Relaxed structures from a DFT study of these cases:
- an O vacancy with added 2 H near the interface of orthorhombic Hf0.5Zr0.5O2(100) on amorphous SiO2
- an O vacancy near the interface of orthorhombic Hf0.5Zr0.5O2(100) on amorphous SiO2

They can include metastable forms and reference structures, such as a clean host or a free molecule. Learned potentials proposed many of the starting structures, and made any amorphous part.

A periodic cell (H2Hf25O173Si37Zr25, charge +1, net moment 1 μB), relaxed in HSE06:
262
Lattice="11.3069 0 0 0.0483 11.343 0 0 0 25.8547" pbc="T T T"
O 9.696 7.969 -0.002
O 2.88 5.995 0.132
O 11.204 10.251 0.057
O 6.752 1.061 0.166
O 4.956 7.657 0.239
O 9.32 1.875 0.269
O 0.358 6.777 0.293
O 7.275 8.851 0.264
O 4.917 4.141 0.395
O 2.457 10.921 0.373
Zr 9.12 4.113 0.941
Hf 1.102 4.974 0.946
Zr 2.417 1.83 0.955
Hf 3.561 9.288 1.042
Zr 11.295 8.581 1.192
Hf 5.924 2.782 1.347
Zr 4.645 5.841 1.283
Zr 6.835 10.694 1.281
Hf 10.465 0.6 1.436
Hf 8.231 7.392 1.392
O 4.247 1.628 1.787
O 10.913 3.718 1.846
O 8.792 10.752 1.758
O 6.586 6.213 1.867
O 1.86 8.464 1.882
O 7.687 3.334 2.42
O 2.019 3.408 2.449
O 5.318 10.102 2.406
O 0.927 1.098 2.462
O 3.194 5.595 2.638
O 8.885 5.616 2.591
O 9.902 7.936 2.553
O 6.48 1.032 2.745
O 4.152 7.931 2.666
O 11.031 10.232 2.695
O 0.702 6.172 2.928
O 5.293 4.061 2.992
O 7.489 8.699 2.961
O 3.013 10.769 3.039
O 9.794 1.641 3.101
Zr 4.591 0.523 3.608
Zr 0.257 2.859 3.611
Zr 7.054 5.13 3.64
Zr 2.417 7.338 3.607
Zr 9.262 9.705 3.714
Hf 7.955 1.824 4.012
Hf 3.433 4.093 4.007
Hf 10.304 6.313 4.011
Hf 5.651 8.608 3.958
Hf 1.256 10.895 3.982
O 3.522 2.011 4.475
O 10.356 4.263 4.525
O 5.844 6.554 4.477
O 1.271 8.814 4.512
O 8.116 11.121 4.535
O 0.518 1.3 5.034
O 7.31 3.575 5.05
O 5.075 10.364 5.026
O 2.767 5.833 5.107
O 9.583 8.11 5.053
O 1.69 3.57 5.237
O 8.479 5.844 5.229
O 6.206 1.311 5.347
O 3.965 8.099 5.279
O 10.724 10.393 5.281
O 4.705 4.29 5.707
O 0.198 6.559 5.712
O 6.982 8.849 5.668
O 2.485 11.119 5.721
O 9.187 2.05 5.751
Zr 2.314 1.821 6.277
Zr 9.116 4.101 6.284
Zr 4.586 6.361 6.272
Zr 0.082 8.65 6.264
Zr 6.862 10.905 6.283
Hf 10.375 0.652 6.604
Hf 5.874 2.901 6.649
Hf 1.374 5.163 6.647
Hf 8.129 7.454 6.584
Hf 3.658 9.706 6.607
O 6.432 6.285 7.128
O 1.926 8.596 7.14
O 4.13 1.81 7.207
O 10.944 4.03 7.178
O 8.683 10.882 7.189
O 0.826 1.175 7.61
O 9.895 7.998 7.643
O 5.402 10.277 7.645
O 7.634 3.475 7.715
O 3.151 5.698 7.676
O 11.047 10.258 7.847
O 1.982 3.437 7.946
O 8.783 5.726 7.856
O 4.272 8.025 7.89
O 6.515 1.205 7.992
O 0.765 6.324 8.34
O 7.528 8.624 8.328
O 9.773 1.809 8.417
O 5.272 4.01 8.415
O 3.063 10.867 8.379
Zr 0.166 2.914 8.927
Zr 6.962 5.259 8.907
Zr 2.495 7.489 8.86
Zr 9.23 9.787 8.883
Zr 4.725 0.683 8.964
Hf 10.214 6.471 9.173
Hf 1.224 10.893 9.174
Hf 7.928 1.964 9.342
Hf 3.466 4.042 9.311
Hf 5.717 8.755 9.28
O 5.728 6.662 9.706
O 1.243 8.838 9.687
O 10.384 4.417 9.866
O 3.535 2.009 10.011
O 8.31 11.327 9.984
O 0.626 1.292 10.144
O 2.755 5.853 10.223
O 9.61 8.201 10.24
O 5.187 10.511 10.229
O 7.327 3.75 10.41
O 8.442 6.006 10.418
O 10.719 10.438 10.384
O 6.209 1.501 10.636
O 1.642 3.586 10.637
O 3.889 8.238 10.586
O 4.67 4.36 11.041
O 0.052 6.618 11.005
O 7.021 9 10.959
O 9.198 2.276 11.14
O 2.289 10.921 11.164
Zr 4.498 6.448 11.43
Zr 0.106 8.727 11.447
Zr 9.078 4.318 11.508
Zr 2.12 1.643 11.586
Hf 9.956 0.471 11.678
Hf 1.3 5.286 11.674
Zr 6.716 11.011 11.688
Hf 8.224 7.596 11.837
Hf 5.93 3.091 12.085
O 6.4 6.406 12.173
Hf 3.306 9.532 12.319
O 1.76 8.297 12.354
O 10.918 4.146 12.56
O 8.425 11.186 12.604
O 0.319 1.342 12.698
O 2.905 5.947 12.792
O 9.891 8.187 12.892
O 3.41 1.143 13.042
O 8.79 5.838 13.017
O 10.909 10.349 12.985
O 6.039 1.317 13.129
O 5.081 10.469 13.064
O 7.478 3.834 13.224
O 4.615 7.733 13.221
H 0.497 0.732 13.426
O 1.862 3.504 13.431
O 4.574 3.518 13.548
O 7.283 8.323 13.537
Si 6.117 7.261 13.595
Si 4.742 0.578 13.789
Si 0.361 4.124 14.009
O 0.824 5.747 14.008
Si 10.298 9.277 14.045
Si 7.817 5.171 14.153
O 2.65 9.943 14.199
Si 2.395 6.207 14.347
Si 3.247 3.598 14.407
O 6.507 6.045 14.634
H 11.182 2.288 14.696
O 0.274 8.736 14.85
O 9.163 9.592 15.148
O 3.093 5.022 15.178
O 2.516 7.529 15.202
Si 1.834 9.009 15.212
O 4.74 0.704 15.418
O 2.926 2.472 15.518
O 8.703 4.965 15.493
O 0.299 0.211 15.972
Si 11.081 1.724 16.068
O 9.511 1.711 16.428
Si 4.133 1.867 16.402
O 9.451 7.34 16.455
O 5.138 3.139 16.586
Si 9.156 8.929 16.64
Si 9.385 5.761 16.751
O 1.739 9.564 16.752
O 10.82 5.045 17.011
O 0.584 2.702 17.071
Si 0.473 10.472 17.2
O 7.543 3.028 17.435
O 7.736 9.137 17.424
O 10.394 9.642 17.423
Si 8.8 2.136 17.821
Si 6.083 3.543 17.833
O 3.668 1.423 17.893
Si 11.165 3.808 18.023
O 6.13 5.118 18.221
O 8.659 5.52 18.153
O 0.63 0.068 18.508
O 8.359 0.818 18.614
O 9.872 3.038 18.638
Si 7.067 8.893 18.908
O 5.583 2.687 19.103
Si 7.37 5.789 19.063
O 0.763 4.297 19.239
O 5.458 8.999 19.195
O 7.363 7.367 19.303
Si 4.248 1.821 19.375
O 1.292 6.855 19.643
O 0.697 9.369 19.929
O 7.758 9.96 19.902
Si 8.504 0.012 20.005
Si 0.32 10.917 20.014
O 4.655 0.477 20.14
Si 1.194 5.391 20.328
O 10.078 11.059 20.337
O 3.314 2.644 20.423
O 7.502 5.063 20.488
Si 1.567 8.183 20.529
O 3.12 8.61 20.458
Si 4.715 8.733 20.632
O 2.657 5.078 20.901
O 1.054 0.398 21.137
O 7.967 0.952 21.178
O 5.101 4.354 21.243
Si 3.587 3.899 21.447
O 5.271 7.406 21.372
O 0.208 5.474 21.617
Si 4.69 0.117 21.724
Si 6.6 4.604 21.748
O 5.07 9.894 21.706
O 0.972 7.932 22.018
O 7.222 3.239 22.31
O 3.288 0.383 22.422
Si 7.249 1.641 22.417
O 5.771 1.01 22.521
Si 1.715 0.622 22.58
Si 0.438 6.595 22.782
O 6.522 5.742 22.896
Si 5.503 7.002 22.924
O 3.359 3.672 23.039
O 1.409 2.101 23.159
O 4.112 6.685 23.66
O 10.399 6.715 23.662
O 1.227 10.899 23.685
O 8.096 1.354 23.774
O 1.629 6.248 23.802
O 6.204 8.207 23.769
Si 2.506 2.838 24.14
Si 2.832 6.944 24.646
O 3.314 1.739 24.984
O 2.678 8.468 25.16
Si 7.944 1.887 25.27
Si 10.202 6.428 25.262
Si 5.897 8.678 25.263
Si 1.144 11.086 25.271
O 1.864 3.568 25.497
O 10.693 4.79 25.534
O 7.46 3.389 25.631
O 5.224 10.102 25.642
O 0.596 1.208 25.792
O 8.654 5.886 25.829

A periodic cell (H2Hf25O173Si37Zr25, charge +1, net moment 1 μB), relaxed in HSE06:
262
Lattice="11.3069 0 0 0.0483 11.343 0 0 0 25.8547" pbc="T T T"
O 2.881 6.043 0.033
O 9.706 7.991 0.029
O 11.227 10.251 0.118
O 6.74 1.1 0.199
O 0.398 6.826 0.247
O 4.993 7.681 0.23
O 9.314 1.914 0.307
O 7.297 8.881 0.26
O 4.884 4.152 0.402
O 2.484 10.967 0.399
Zr 2.411 1.862 0.949
Zr 9.128 4.159 0.953
Hf 1.131 5.035 0.957
Hf 3.587 9.314 1.029
Zr 4.617 5.874 1.246
Zr 11.288 8.569 1.243
Zr 6.819 10.713 1.285
Hf 5.901 2.807 1.368
Hf 8.21 7.402 1.386
Hf 10.45 0.605 1.457
O 4.226 1.644 1.808
O 8.773 10.774 1.776
O 10.921 3.771 1.861
O 6.569 6.204 1.856
O 1.881 8.496 1.859
O 7.666 3.346 2.441
O 5.285 10.113 2.393
O 0.905 1.101 2.492
O 2.002 3.395 2.458
O 3.102 5.592 2.545
O 8.867 5.625 2.584
O 4.156 7.907 2.646
O 9.857 7.947 2.571
O 11.002 10.237 2.728
O 6.46 1.037 2.757
O 0.657 6.249 2.904
O 5.254 4.083 2.999
O 7.454 8.713 2.957
O 9.778 1.658 3.117
O 2.992 10.773 3.088
Zr 4.569 0.532 3.626
Zr 0.231 2.858 3.614
Zr 7.029 5.132 3.635
Zr 2.405 7.359 3.589
Zr 9.23 9.709 3.729
Hf 7.931 1.824 4.021
Hf 3.394 4.094 3.972
Hf 10.27 6.323 4.016
Hf 5.626 8.609 3.955
Hf 1.229 10.901 4.007
O 3.487 2.014 4.49
O 10.328 4.268 4.532
O 5.812 6.555 4.471
O 1.237 8.808 4.506
O 8.085 11.119 4.553
O 5.044 10.355 5.034
O 0.485 1.302 5.084
O 7.279 3.567 5.052
O 2.74 5.824 5.053
O 9.551 8.105 5.059
O 1.651 3.571 5.215
O 8.442 5.838 5.213
O 6.165 1.3 5.336
O 3.921 8.091 5.259
O 10.691 10.39 5.307
O 4.659 4.276 5.698
O 0.163 6.547 5.717
O 6.952 8.84 5.665
O 9.156 2.028 5.776
O 2.435 11.106 5.758
Zr 2.273 1.823 6.283
Zr 9.085 4.087 6.278
Zr 4.54 6.344 6.255
Zr 0.05 8.643 6.27
Zr 6.825 10.897 6.288
Hf 10.349 0.634 6.649
Hf 5.822 2.885 6.631
Hf 1.338 5.144 6.626
Hf 8.089 7.436 6.574
Hf 3.61 9.679 6.608
O 6.389 6.257 7.109
O 1.887 8.547 7.137
O 4.101 1.75 7.188
O 10.917 3.985 7.181
O 8.648 10.859 7.216
O 3.095 5.691 7.637
O 9.86 7.971 7.636
O 0.81 1.152 7.702
O 7.59 3.441 7.696
O 5.362 10.234 7.65
O 8.749 5.698 7.826
O 1.971 3.409 7.891
O 4.23 7.985 7.876
O 11.02 10.228 7.873
O 6.479 1.157 7.966
O 7.484 8.577 8.321
O 5.218 3.969 8.399
O 0.723 6.263 8.357
O 3.018 10.779 8.4
O 9.737 1.77 8.462
Zr 4.663 0.637 8.94
Zr 0.171 2.893 8.926
Zr 6.909 5.22 8.874
Zr 2.451 7.437 8.861
Zr 9.207 9.725 8.889
Hf 10.173 6.431 9.16
Hf 1.197 10.841 9.245
Hf 7.874 1.921 9.302
Hf 3.415 3.962 9.329
Hf 5.662 8.69 9.258
O 5.671 6.609 9.691
O 1.168 8.757 9.695
O 10.307 4.367 9.828
O 3.44 1.919 9.926
O 8.277 11.281 10.036
O 2.723 5.798 10.21
O 9.571 8.135 10.211
O 0.422 1.254 10.318
O 5.145 10.455 10.258
O 7.276 3.692 10.356
O 8.383 5.946 10.368
O 10.665 10.363 10.402
O 1.563 3.552 10.524
O 6.133 1.438 10.573
O 3.858 8.186 10.594
O 6.993 8.944 10.918
O 4.642 4.276 11.047
O 11.292 6.598 11.066
O 2.182 10.767 11.136
O 9.006 2.181 11.219
Zr 4.434 6.371 11.435
Zr 9.011 4.262 11.471
Zr 0.114 8.704 11.522
Hf 10.113 0.554 11.588
Hf 1.197 5.197 11.645
Zr 6.7 10.948 11.572
Zr 2.128 1.566 11.683
Hf 8.168 7.519 11.759
Hf 5.912 2.99 12.04
O 6.377 6.327 12.132
Hf 3.35 9.52 12.3
O 10.885 3.935 12.355
O 1.757 8.31 12.422
O 8.519 10.843 12.68
O 2.82 5.801 12.758
O 9.716 8.405 12.799
O 3.468 0.73 13.018
O 8.802 5.796 12.968
O 5.265 10.27 13.031
O 10.884 10.534 13.01
O 6.112 1.161 13.056
O 0.083 1.669 13.089
O 7.464 3.787 13.157
O 4.581 7.587 13.208
O 1.978 3.163 13.337
O 4.612 3.27 13.545
O 7.261 8.23 13.514
Si 6.095 7.166 13.562
Si 9.493 9.833 13.564
Si 0.341 3.466 13.722
Si 4.862 0.358 13.774
H 0.218 0.996 13.776
O 0.776 5.22 13.911
Si 7.816 5.111 14.097
Si 2.252 5.846 14.305
O 3.003 9.655 14.285
Si 3.282 3.337 14.393
O 6.499 5.956 14.596
H 11.046 3.196 15.011
O 0.427 9.108 14.984
O 3.08 4.755 15.137
O 2.287 7.188 15.124
O 9.02 9.744 15.093
Si 2.045 8.774 15.19
O 4.884 0.523 15.4
O 8.692 4.869 15.428
O 2.981 2.198 15.489
O 0.564 0.141 16.218
O 9.339 7.322 16.199
Si 4.224 1.671 16.373
Si 0.436 9.874 16.442
O 5.204 2.973 16.487
Si 9.055 8.896 16.49
Si 9.376 5.756 16.616
O 1.925 9.271 16.778
O 9.756 1.403 16.85
O 10.826 5.078 16.895
O 0.673 2.727 17.227
Si 0.021 1.241 17.26
O 7.611 2.911 17.341
O 7.676 9.117 17.34
O 10.383 9.503 17.253
Si 6.142 3.45 17.712
O 3.755 1.31 17.886
Si 8.846 2.128 17.979
Si 11.172 3.925 17.998
O 6.173 5.041 18.016
O 8.674 5.602 18.044
O 0.235 0.667 18.742
O 9.861 3.205 18.656
Si 6.975 8.878 18.821
O 8.306 0.98 18.948
Si 7.338 5.765 18.913
O 5.614 2.701 19.036
O 0.73 4.529 19.185
O 7.196 7.331 19.158
O 5.386 9.063 19.179
Si 4.287 1.839 19.353
O 1.342 7.054 19.605
O 0.9 9.674 19.694
O 7.706 9.897 19.82
Si 0.203 11.075 20.044
Si 8.486 11.257 20.145
O 4.716 0.558 20.2
O 3.301 2.701 20.326
O 7.458 5.04 20.341
Si 1.208 5.586 20.28
O 9.989 10.824 20.444
Si 1.546 8.417 20.456
O 3.119 8.73 20.591
Si 4.72 8.823 20.664
O 2.646 5.155 20.846
O 5.073 4.369 21.204
O 0.863 0.482 21.26
O 7.865 0.657 21.427
Si 3.545 3.946 21.381
O 5.306 7.483 21.357
Si 6.598 4.592 21.635
O 0.208 5.691 21.554
O 5.114 9.974 21.743
Si 4.665 0.184 21.777
O 0.766 8.206 21.88
O 7.238 3.204 22.142
O 3.206 0.404 22.367
Si 7.186 1.635 22.475
Si 1.649 0.654 22.633
O 5.664 1.119 22.64
Si 0.396 6.834 22.701
O 6.567 5.739 22.785
Si 5.562 7.013 22.883
O 3.292 3.704 22.974
O 1.365 2.127 23.229
O 1.661 6.533 23.641
O 4.18 6.697 23.64
O 10.4 6.813 23.656
O 1.227 10.905 23.74
O 8.064 1.456 23.823
O 6.272 8.192 23.765
Si 2.496 2.889 24.136
Si 2.878 7.034 24.576
O 3.324 1.802 24.983
O 2.774 8.549 25.127
Si 10.217 6.473 25.248
Si 5.931 8.696 25.241
Si 7.93 1.941 25.324
Si 1.151 11.094 25.319
O 1.861 3.618 25.502
O 10.701 4.842 25.543
O 5.259 10.124 25.618
O 7.443 3.44 25.679
O 0.589 1.219 25.825
O 8.657 5.92 25.811

A periodic cell (H2Hf25O173Si37Zr25, charge -1, net moment 1 μB), relaxed in HSE06:
262
Lattice="11.3069 0 0 0.0483 11.343 0 0 0 25.8547" pbc="T T T"
O 9.7 7.953 0.003
O 11.222 10.229 0.041
O 6.763 1.042 0.142
O 2.891 5.994 0.113
O 9.327 1.857 0.26
O 0.375 6.773 0.289
O 4.957 7.648 0.25
O 7.276 8.843 0.276
O 4.921 4.136 0.387
O 2.463 10.923 0.385
Zr 2.407 1.816 0.975
Zr 9.125 4.101 0.954
Hf 1.116 4.979 0.992
Hf 3.561 9.3 1.104
Zr 11.296 8.568 1.203
Hf 5.914 2.769 1.345
Zr 4.639 5.83 1.297
Zr 6.836 10.692 1.299
Hf 10.462 0.58 1.442
Hf 8.227 7.372 1.401
O 8.792 10.732 1.747
O 4.242 1.608 1.788
O 10.916 3.697 1.848
O 6.585 6.189 1.863
O 1.859 8.441 1.887
O 7.676 3.309 2.414
O 5.319 10.069 2.42
O 0.923 1.066 2.465
O 2.004 3.372 2.461
O 3.15 5.556 2.61
O 8.878 5.59 2.588
O 9.9 7.91 2.555
O 6.467 1.012 2.73
O 4.145 7.89 2.678
O 11.021 10.209 2.691
O 0.682 6.142 2.92
O 5.273 4.048 2.979
O 7.486 8.663 2.966
O 3.011 10.723 3.025
O 9.782 1.618 3.092
Zr 4.591 0.497 3.633
Zr 0.241 2.826 3.634
Zr 2.41 7.308 3.636
Zr 7.045 5.101 3.655
Zr 9.259 9.669 3.737
Hf 7.94 1.795 4.024
Hf 3.414 4.06 4.016
Hf 10.289 6.28 4.029
Hf 5.65 8.571 3.981
Hf 1.249 10.855 3.997
O 3.499 1.976 4.464
O 10.342 4.227 4.526
O 5.83 6.516 4.47
O 1.253 8.777 4.504
O 8.089 11.086 4.514
O 0.497 1.26 5.038
O 7.287 3.54 5.045
O 5.054 10.325 5.032
O 2.746 5.792 5.095
O 9.562 8.069 5.052
O 1.674 3.528 5.247
O 8.469 5.798 5.229
O 6.176 1.276 5.323
O 3.947 8.055 5.277
O 10.716 10.351 5.276
O 9.166 2.005 5.74
O 4.679 4.248 5.696
O 0.189 6.518 5.703
O 6.964 8.806 5.666
O 2.473 11.079 5.711
Zr 2.286 1.78 6.307
Zr 9.087 4.058 6.316
Zr 4.559 6.317 6.301
Zr 0.053 8.606 6.298
Zr 6.835 10.874 6.297
Hf 10.351 0.611 6.63
Hf 8.102 7.401 6.611
Hf 3.627 9.656 6.631
Hf 5.832 2.863 6.673
Hf 1.335 5.117 6.676
O 6.405 6.224 7.115
O 1.899 8.553 7.134
O 8.667 10.809 7.149
O 4.104 1.741 7.192
O 10.916 3.979 7.184
O 0.819 1.11 7.621
O 9.869 7.934 7.641
O 7.6 3.421 7.708
O 3.111 5.655 7.668
O 5.385 10.219 7.652
O 11.015 10.206 7.843
O 8.755 5.666 7.865
O 4.235 7.964 7.881
O 6.487 1.154 7.954
O 1.942 3.396 7.976
O 0.721 6.28 8.335
O 7.49 8.543 8.315
O 9.751 1.754 8.388
O 5.203 3.955 8.405
O 3.044 10.814 8.373
Zr 2.466 7.406 8.902
Zr 9.185 9.712 8.891
Zr 4.728 0.623 8.976
Zr 0.13 2.884 8.996
Zr 6.931 5.199 8.95
Hf 10.182 6.36 9.245
Hf 1.203 10.835 9.172
Hf 5.676 8.673 9.298
Hf 7.912 1.905 9.354
Hf 3.406 4.013 9.375
O 5.666 6.588 9.697
O 1.218 8.791 9.669
O 10.374 4.351 9.89
O 8.186 11.226 9.864
O 3.5 1.945 9.989
O 0.575 1.211 10.173
O 2.71 5.796 10.236
O 9.591 8.134 10.239
O 5.131 10.441 10.244
O 7.227 3.679 10.378
O 8.365 5.956 10.436
O 10.678 10.377 10.367
O 6.17 1.424 10.617
O 3.854 8.182 10.562
O 1.603 3.509 10.715
O 6.995 8.933 10.916
O 0.053 6.581 11.029
O 9.185 2.149 11.064
O 4.64 4.296 11.059
O 2.267 10.875 11.143
Zr 0.115 8.667 11.445
Zr 4.395 6.382 11.457
Zr 2.166 1.575 11.563
Zr 6.738 10.94 11.641
Hf 10.073 0.442 11.686
Zr 8.949 4.208 11.651
Hf 8.217 7.547 11.843
Hf 1.085 5.182 11.946
Hf 5.953 3.082 12.108
O 6.32 6.396 12.188
O 1.781 8.3 12.346
Hf 3.333 9.512 12.337
O 8.487 11.055 12.479
O 0.312 1.458 12.728
O 10.802 3.884 12.771
O 2.886 5.845 12.816
O 9.874 8.216 12.882
O 3.495 1.075 12.993
O 10.992 10.341 12.953
O 6.128 1.294 13.127
O 8.723 5.914 13.085
O 5.147 10.436 13.08
O 4.549 7.772 13.189
O 1.88 3.294 13.386
O 7.387 3.915 13.356
O 7.225 8.368 13.485
O 4.564 3.502 13.582
Si 6.055 7.31 13.566
Si 0.289 2.782 13.67
Si 4.823 0.557 13.773
H 8.711 1.367 13.841
O 0.734 5.867 13.854
Si 10.31 9.313 14.007
H 8.964 2.037 14.055
Si 7.759 5.276 14.226
O 2.682 9.916 14.205
Si 2.225 6.183 14.337
Si 3.208 3.591 14.4
O 6.442 6.162 14.681
O 0.25 8.78 14.87
O 9.157 9.675 15.089
O 2.924 4.979 15.177
O 2.464 7.506 15.219
Si 1.824 9.004 15.204
O 4.824 0.714 15.408
O 2.977 2.447 15.525
O 8.637 5.102 15.58
O 0.371 0.433 15.932
Si 11.222 1.986 15.894
O 9.649 1.966 16.334
Si 4.214 1.884 16.378
O 9.47 7.48 16.506
O 5.221 3.157 16.581
Si 9.168 9.07 16.601
O 1.717 9.673 16.709
Si 9.414 5.894 16.767
O 0.699 2.9 16.988
O 10.861 5.207 17.004
Si 0.491 10.654 17.12
O 7.737 9.268 17.389
O 10.383 9.857 17.351
O 7.626 3.097 17.463
Si 8.945 2.261 17.761
Si 6.154 3.591 17.825
O 3.753 1.455 17.883
Si 11.261 3.958 17.964
O 6.189 5.172 18.208
O 8.729 5.633 18.198
O 0.671 0.167 18.49
O 8.547 0.91 18.54
O 9.994 3.159 18.607
Si 7.084 9.004 18.872
O 5.641 2.751 19.107
Si 7.405 5.885 19.051
O 0.868 4.413 19.194
O 5.479 9.099 19.207
O 7.365 7.472 19.26
Si 4.307 1.877 19.362
O 1.409 6.939 19.664
O 7.79 10.088 19.843
Si 8.582 0.117 19.946
O 0.743 9.435 19.903
Si 0.371 10.986 19.983
O 4.701 0.533 20.136
Si 1.269 5.47 20.323
O 10.132 11.116 20.347
O 3.365 2.694 20.414
O 7.514 5.186 20.495
O 3.156 8.734 20.535
Si 1.608 8.274 20.554
Si 4.761 8.823 20.655
O 2.704 5.12 20.942
O 1.113 0.435 21.13
O 8.015 1.065 21.108
O 5.142 4.381 21.274
O 5.3 7.477 21.377
Si 3.626 3.926 21.469
O 0.242 5.55 21.583
Si 4.744 0.193 21.721
O 5.16 9.976 21.723
Si 6.641 4.677 21.751
O 0.958 8.01 22.02
O 7.312 3.325 22.292
O 3.338 0.43 22.424
Si 7.312 1.724 22.378
O 5.821 1.119 22.484
Si 1.759 0.649 22.584
Si 0.451 6.65 22.774
O 6.544 5.805 22.906
Si 5.513 7.056 22.929
O 3.389 3.678 23.056
O 1.435 2.123 23.166
O 4.121 6.72 23.649
O 8.127 1.394 23.745
O 10.414 6.716 23.664
O 1.272 10.916 23.68
O 1.651 6.301 23.776
O 6.199 8.257 23.784
Si 2.528 2.85 24.165
Si 2.846 6.972 24.655
O 3.326 1.737 24.995
O 2.692 8.489 25.175
Si 7.952 1.881 25.261
Si 10.215 6.417 25.269
Si 5.889 8.685 25.292
Si 1.159 11.077 25.272
O 1.877 3.57 25.518
O 10.706 4.785 25.549
O 7.465 3.38 25.627
O 5.22 10.106 25.674
O 0.598 1.196 25.789
O 8.663 5.871 25.825
